Simulation summary

Task: estimate the DFT-PBEsol result for Co_Ru in RuAgF6 in P-31c (site fraction 1/6).
Answer: total magnetic moment per cell 17 Bohr magnetons and max. atomic spin moment m_s 1.689 Bohr magnetons

Task: estimate the vdW-DF result for N_O (site 1 of 3) in double perovskite MgLa2HfO6 (site fraction 1/24).
Answer: total magnetic moment per cell 1 Bohr magnetons and max. atomic spin moment m_s 0.758 Bohr magnetons

Q: What does TM give for neutral V_Ga (site 2 of 2) in Zn3Ga2Ge3N8 in P-4 (simulation box of 32 atoms) (remark: doubtful: the moment doesn't fit the electron count, so bands are partly filled on this k-mesh)?
A: The total magnetic moment per cell is 2.653 Bohr magnetons and the max. atomic spin moment m_s is 0.359 Bohr magnetons.

Q: What does r²SCAN+rVV10 give for neutral V_Se (next to 2 Cr and 1 Se) in CrAuSe4 in P2/m (simulation box of 24 atoms)?
A: The total magnetic moment per cell is 0.000 Bohr magnetons and the max. atomic spin moment m_s is 3.028 Bohr magnetons.

Q: What does r²SCAN+rVV10 give for Be substituting for Si (4-fold site) in BaSi4O9 in P-6c2 (1 in 8)?
A: The total magnetic moment per cell is 2 Bohr magnetons and the max. atomic spin moment m_s is 0.656 Bohr magnetons.

Task: estimate the DFT-r2SCAN result for Br_N in beta-GaN (site fraction 1/16) (remark: doubtful: the moment doesn't fit the electron count, so bands are partly filled on this k-mesh).
Answer: total magnetic moment per cell 0.518 Bohr magnetons and max. atomic spin moment m_s 0.016 Bohr magnetons

Q: What does DFT-PBEsol give for Cr_Te (site 3 of 3) in alpha-As2Te3 (site fraction 1/18) (remark: doubtful: the moment doesn't fit the electron count, so bands are partly filled on this k-mesh)?
A: The total magnetic moment per cell is 2.913 Bohr magnetons and the max. atomic spin moment m_s is 3.219 Bohr magnetons.

Task: estimate the DFT-PBEsol result for Fe_Zn (next to 1 Se and 3 Te) in MgZn3Se2Te2 in P3m1 (site fraction 1/12).
Answer: total magnetic moment per cell 4 Bohr magnetons and max. atomic spin moment m_s 3.139 Bohr magnetons

Q: What does r²SCAN+D4 give for Si substituting for P (site 3 of 4) in In2PAs in P3m1 (1 in 12) (remark: doubtful)?
A: The total magnetic moment per cell is 0.234 Bohr magnetons and the max. atomic spin moment m_s is 0.032 Bohr magnetons.

Q: What does WC give for La_Sr in NaSrRhF6 in P312 (16.7% La substitution)?
A: The total magnetic moment per cell is 1 Bohr magnetons and the max. atomic spin moment m_s is 0.124 Bohr magnetons.

Task: estimate the r²SCAN+rVV10 result for neutral V_Cd (site 5 of 5) in Cd5HgSeTe5 in P3m1 (simulation box of 36 atoms) (remark: doubtful: the moment doesn't fit the electron count, so bands are partly filled on this k-mesh).
Answer: total magnetic moment per cell 0.952 Bohr magnetons and max. atomic spin moment m_s 0.144 Bohr magnetons

Task: estimate the r²SCAN+D3(BJ) result for neutral V_Mg in KMgCuS2 in P2/c (simulation box of 40 atoms).
Answer: total magnetic moment per cell 2 Bohr magnetons and max. atomic spin moment m_s 0.298 Bohr magnetons